Crystal	Case	Method	Result
benzaldehyde adsorbed on bare Cu(111)	coverage 1.14 per nm², intact	rev-vdW-DF2	shortest bond from adsorbate O to surface Cu 2.20 Å
SiMe3(OMe) adsorbed on bare Cu2O(111)	coverage 0.81 per nm², intact	r²SCAN+rVV10	shortest bond from adsorbate O to surface Cu 1.95 Å; largest change in Si-O bond length on adsorption 0.064 Å; largest change in C-O bond length on adsorption 0.038 Å; largest change in Si-C bond length on adsorption -0.020 Å